DFT results

We ran LDA on r2SCAN+rVV10 geometries on a slab model of the tetragonal ZrO2 (101) surface (P42/nmc, free-standing, 6 cation layers) (indexed on a 3.6 × 3.6 × 5.2 Å cell, bare, doped with 1 La for Zr and 1 interstitial H per 45 Å² cell, dopants in the second cation layer) (remark: the same calculation in r2SCAN+rVV10 missed its lab check) and found that its segregation energy from the film's middle (negative if favorable) is -0.545 eV per La.